Computed values

With ωB97M-V//ωB97X-D3(BJ) (ωB97X-V for some structures), we obtain for a ligand-exchange intermediate for WOF₄(g) + AlH(CH₃)₂(g) → WH(O)F₃(g) + Al(CH₃)₂F(g) (in the singlet state, with the new bonds and those yet to be cleaved) (remark: not checked against measurements) a ΔH_298 with respect to the isolated reactants of -142.0 kJ mol⁻¹.

With r2SCAN-D4//ωB97X-D3(BJ), we obtain for the reactant complex of the gas-phase protolysis HfI4 + CH3OH → Hf(CH3O)I3 + HI (singlet) (remark: not checked against measurements) a ΔH_298 with respect to the isolated reactants of -68.5 kJ mol⁻¹.

Calculations on the reactant complex of the gas-phase protolysis RhCl(PF3)2 + N2H4 → Rh(NH2NH)(PF3)2 + HCl (singlet) with PBE0-D3(BJ)//ωB97X-D3(BJ) (remark: not checked against measurements) yield a ΔH_298 with respect to the isolated reactants of -155.4 kJ mol⁻¹.

With PW6B95-D3(BJ)//ωB97X-D3(BJ), we obtain for the product complex of the gas-phase abstraction MoF6 + H → MoF5 + HF (doublet) (remark: not checked against measurements) a ΔH_298 with respect to the isolated reactants of -240.6 kJ mol⁻¹.

Calculations on the reactant complex of the gas-phase oxidative addition Pt(CH3)2(CO) + Si2H6 → Pt(SiH3)2(CH3)2(CO) (singlet) with r2SCAN-D4//ωB97X-D3(BJ) (remark: not checked against measurements) yield a ΔH_298 with respect to the isolated reactants of -97.7 kJ mol⁻¹.

Calculations on the product complex (PC) for the ligand exchange MoO₂F₂(g) + Al(CH₃)₃(g) → MoO₂(CH₃)F(g) + Al(CH₃)₂F(g) (calculated as a singlet) with r2SCAN-D4//ωB97X-D3(BJ) (remark: not checked against measurements) yield a ΔH_298 with respect to the isolated reactants of -187.5 kJ mol⁻¹.

With PW6B95-D3(BJ)//ωB97X-D3(BJ), we obtain for an intermediate of the gas-phase ligand exchange TaBr5 + BH3 → TaHBr4 + BH2Br (singlet, with both the old and the new bonds) (remark: not checked against measurements) a ΔH_298 with respect to the isolated reactants of -84.8 kJ mol⁻¹.

With ωB97M-V//ωB97X-D3(BJ), we obtain for the WOF₄···HCOOH precursor complex on the gas-phase protolysis pathway to WO(HCOO)F₃ + HF (calculated as a singlet) (remark: not checked against measurements) a ΔH_298 with respect to the isolated reactants of -88.1 kJ mol⁻¹.

With PW6B95-D3(BJ)//ωB97X-D3(BJ), we obtain for a ligand-exchange intermediate for Ta(CH₃)₃Cl₂(g) + BH₃(g) → TaH(CH₃)₃Cl(g) + BH₂Cl(g) (in the singlet state, with the new bonds and those yet to be cleaved) (remark: not checked against measurements) a ΔH_298 with respect to the isolated reactants of -87.2 kJ mol⁻¹.

With ωB97M-V//ωB97X-D3(BJ), we obtain for the product complex of the gas-phase ligand exchange Cu(iPr-amd) + Al(CH3)2Cl → CuCl + Al(iPr-amd)(CH3)2 (singlet; iPr-amd: N,N'-diisopropylacetamidinate) (remark: not checked against measurements) a ΔH_298 with respect to the isolated reactants of -251.8 kJ mol⁻¹.

With ωB97M-V//ωB97X-D3(BJ), we obtain for the reactant complex of the gas-phase oxidative addition Ru(CO)3 + N2H4 → Ru(NH2)2(CO)3 (singlet) (remark: not checked against measurements) a ΔH_298 with respect to the isolated reactants of -143.7 kJ mol⁻¹.

Calculations on an intermediate of the gas-phase ligand exchange CuCl + BH3 → CuH + BH2Cl (singlet, with both the old and the new bonds) with PW6B95-D3(BJ)//ωB97X-D3(BJ) (remark: not checked against measurements) yield a ΔH_298 with respect to the isolated reactants of -103.8 kJ mol⁻¹.

Calculations on the pre-reaction complex of the gas-phase reaction WCl₅ + Si(CH₃)(OSiH₃)₃ → W(CH₃)Cl₄ + SiCl(OSiH₃)₃ (doublet; second reactant: a molecular model of a methyl; surface modeled: a low-k organosilicate) with PW6B95-D3(BJ)//ωB97X-D3(BJ) (remark: not checked against measurements; strong spin-orbit coupling is left out) yield a ΔH_298 with respect to the isolated reactants of -56.3 kJ mol⁻¹.

With PW6B95-D3(BJ)//ωB97X-D3(BJ), we obtain for the reactant complex of the gas-phase ligand exchange Ti(N(CH3)2)4 + AlCl3 → Ti(N(CH3)2)3Cl + Al(N(CH3)2)Cl2 (calculated as a singlet) (remark: not checked against measurements) a ΔH_298 with respect to the isolated reactants of -192.6 kJ mol⁻¹.

Calculations on the reactant complex of the gas-phase abstraction Ir(acac)(cod) + H → Ir(CH3C(O)CHC(CH2)O)(cod) + H2 (doublet; acac: acetylacetonate, cod: 1,5-cyclooctadiene) with PBE0-D3(BJ)//ωB97X-D3(BJ) (remark: not checked against measurements) yield a ΔH_298 with respect to the isolated reactants of -125.5 kJ mol⁻¹.

Calculations on an intermediate of the gas-phase ligand exchange Rh(acac)3 + BH3 → RhH(acac)2 + BH2OC(CH3)(CHC(CH3)(O)) (singlet, with both the old and the new bonds; acac: acetylacetonate) with r2SCAN-D4//ωB97X-D3(BJ) (remark: not checked against measurements) yield a ΔH_298 with respect to the isolated reactants of -83.8 kJ mol⁻¹.

Calculations on the reactant complex of the gas-phase ligand exchange Si(CH3)3(N(CH3)2) + SiH2Cl2 → SiCl(CH3)2(N(CH3)2) + SiH2ClCH3 (calculated as a singlet) with PW6B95-D3(BJ)//ωB97X-D3(BJ) (remark: not checked against measurements) yield a ΔH_298 with respect to the isolated reactants of -23.2 kJ mol⁻¹.

With r2SCAN-D4//ωB97X-D3(BJ), we obtain for the product complex of the gas-phase ligand exchange Ru(Me-amd)2(CO)2 + AlH3 → RuH(Me-amd)(CO)2 + AlH2(Me-amd) (singlet; Me-amd: N,N'-dimethylacetamidinate) (remark: not checked against measurements) a ΔH_298 with respect to the isolated reactants of -250.2 kJ mol⁻¹.

With ωB97M-V//ωB97X-D3(BJ), we obtain for the reactant complex of the gas-phase reaction Si(CH3)3(NHSi(CH3)3) + Si(OH)3(Si(OH)3) → Si(CH3)3(Si(OH)3) + Si(CH3)3(NHSi(OH)3) (singlet; second reactant: a molecular model of an oxygen vacancy, which is an Si-Si bond; surface modeled: silica) (remark: not checked against measurements) a ΔH_298 with respect to the isolated reactants of -45.1 kJ mol⁻¹.

Calculations on the product complex of the gas-phase ligand exchange MoF5 + Zn(C2H5)2 → Mo(C2H5)F4 + Zn(C2H5)F (doublet) with ωB97M-V//ωB97X-D3(BJ) (remark: not checked against measurements) yield a ΔH_298 with respect to the isolated reactants of -160.3 kJ mol⁻¹.

With r2SCAN-D4//ωB97X-D3(BJ), we obtain for the reactant complex of the gas-phase oxidative addition Rh(C2H4)Cp + HCl → RhH(C2H4)CpCl (calculated as a singlet) (remark: not checked against measurements) a ΔH_298 with respect to the isolated reactants of -52.7 kJ mol⁻¹.

Calculations on a reaction intermediate for the protolytic cleavage NbI₅ + N₂H₄ → Nb(NH₂NH)I₄ + HI (gas phase) (singlet state, with the old H-N and the new Nb-N as its only reacting bonds) with ωB97M-V//ωB97X-D3(BJ) (remark: not checked against measurements) yield a ΔH_298 with respect to the isolated reactants of -66.0 kJ mol⁻¹.

With PW6B95-D3(BJ)//ωB97X-D3(BJ), we obtain for the reactant complex of the gas-phase ligand exchange SiH(N(CH3)2)3 + AlH3 → SiH2(N(CH3)2)2 + AlH2(N(CH3)2) (calculated as a singlet) (remark: not checked against measurements) a ΔH_298 with respect to the isolated reactants of -115.3 kJ mol⁻¹.

Calculations on the product complex of the gas-phase reaction Ru(C6H6)(chd) + Si(O)(OSiH3)3 → Ru(cyclo[CH2CHCHCHCHCH])(C6H6) + Si(OH)(OSiH3)3 (doublet; second reactant: a molecular model of a non-bridging oxygen, which is an Si-O radical; surface modeled: silica; chd: 1,3-cyclohexadiene) with r2SCAN-D4//ωB97X-D3(BJ) (remark: not checked against measurements) yield a ΔH_298 with respect to the isolated reactants of -190.6 kJ mol⁻¹.

With r2SCAN-D4//ωB97X-D3(BJ), we obtain for the product complex of the gas-phase protolysis Rh(CH2CHCH2)3 + HI → Rh(CH2CHCH2)2I + CH3CHCH2 (singlet) (remark: not checked against measurements) a ΔH_298 with respect to the isolated reactants of -126.6 kJ mol⁻¹.

Calculations on the reactant complex of the gas-phase silylation Ni(acac)2 + Si2H6 → Ni(SiH3)(acac) + SiH3OC(CH3)(CHC(CH3)(O)) (triplet; acac: acetylacetonate) with PW6B95-D3(BJ)//ωB97X-D3(BJ) (remark: not checked against measurements; a ground state's spin is unsure) yield a ΔH_298 with respect to the isolated reactants of -25.3 kJ mol⁻¹.

With r2SCAN-D4//ωB97X-D3(BJ), we obtain for the reactant complex of the gas-phase reaction Si(CH3)2(N(CH3)2)2 + Si(O)(OSiH3)2 → Si(CH3)2(N(CH3)2)(OSi(OSiH3)2(N(CH3)2)) (singlet; second reactant: a molecular model of a silanone, which is an Si=O; surface modeled: silica) (remark: not checked against measurements) a ΔH_298 with respect to the isolated reactants of -178.3 kJ mol⁻¹.

Calculations on a ligand-exchange intermediate for RhCl(PF₃)₂(g) + Al(CH₃)₃(g) → Rh(CH₃)(PF₃)₂(g) + Al(CH₃)₂Cl(g) (in the singlet state, with the new bonds and those yet to be cleaved) with r2SCAN-D4//ωB97X-D3(BJ) (remark: not checked against measurements) yield a ΔH_298 with respect to the isolated reactants of -163.8 kJ mol⁻¹.

Calculations on an intermediate of the gas-phase oxidative addition Rh(C2H4)Cp + SiH2Cl2 → Rh(SiH2Cl)(C2H4)CpCl (singlet, with both the old and the new bonds, off the path) with r2SCAN-D4//ωB97X-D3(BJ) (remark: not checked against measurements) yield a ΔH_298 with respect to the isolated reactants of -72.7 kJ mol⁻¹.

With PBE0-D3(BJ)//ωB97X-D3(BJ), we obtain for a ligand-exchange intermediate for HfI₄(g) + Al(CH₃)₃(g) → Hf(CH₃)I₃(g) + Al(CH₃)₂I(g) (in the singlet state, with the new bonds and those yet to be cleaved) (remark: not checked against measurements) a ΔH_298 with respect to the isolated reactants of -70.3 kJ mol⁻¹.

Calculations on the precursor complex in the gas-phase ligand metathesis of SiH₂Cl₂ with Al(C₂H₅)₃ giving SiHCl₂CH₂CH₃ and AlH(C₂H₅)₂ (calculated as a singlet) with ωB97M-V//ωB97X-D3(BJ) (remark: not checked against measurements) yield a ΔH_298 with respect to the isolated reactants of -27.7 kJ mol⁻¹.

With PW6B95-D3(BJ)//ωB97X-D3(BJ) (ωB97X-V for some structures), we obtain for the pre-reactive complex in the gas-phase reaction of MoOF₄ with Si(O)(OSiH₃)₂ to give MoO(OSiF(OSiH₃)₂)F₃ (singlet; second reactant: a molecular model of a silanone, which is an Si=O; surface modeled: silica) (remark: not checked against measurements) a ΔH_298 with respect to the isolated reactants of -85.6 kJ mol⁻¹.